DFT results

Within HSE, a neutral Ge vacancy in LaIr2GeSi (I4mm) (25-atom cell) is found to have a DOS near EF (about ±0.4 eV) of 0.333 states/eV per atom.
Within GGA-PBEsol, a neutral zirconium monovacancy in tetragonal GaIrZr₄ (P4/mcc, no. 124) (24-atom host supercell) is found to have a DOS near EF (about ±0.4 eV) of 1.135 states/eV per atom.